DFT (r2SCAN) run on Zn1 Zr2 (C2/m) finished: mean Zn-site bond distance (CN = 12) = 3.044 angstrom